- Br14Pb5Sr3Te (space group Pm): HSE06+D3 net spin moment 0.0 Bohr magnetons per atom
- YBiTe6 (space group Amm2): r2SCAN+rVV10 spectral bandwidth of optical hyperbolicity 1.03 eV, metric chroma (C*) 4, lightness L* 80, redness (a*) 4, CIE b* -1, minimum ħω_p over polarizations 0.32 eV
- Ge2I3Cl (space group P3m1): DFT-HSE06 calculated bandgap 2.3 eV
- Mo5SiP2 (space group Fmmm), no spin: DFT-r2SCAN mass density 8.48 g cm⁻³, atomization energy per atom 5.31 eV/atom, DOS at the Fermi level 0.894 per eV per atom
- MoNiB2 (space group Pnma): DFT-r2SCAN average volume per atom 9 Å3/atom
- Ga5Ni (space group I4/mcm): DFT-r2SCAN orientationally averaged coefficient of linear thermal expansion αL at 300 K from fully quasiharmonic r²SCAN calculations 21.3 10⁻⁶/K, fraction of the positive thermal expansion cancelled by negative-Grüneisen phonons at 300 K (r2SCAN) 0.0 %
- AcAlO3 (space group Pm-3m), temperature: 300: Boltzmann equation in r2SCAN mean phonon thermal conductivity at 300 K calculated with the r2SCAN functional 15.78 W/m·K
- AlLiSi (space group P4/nmm): DFT-PBEsol enthalpy of formation -0.1 eV/atom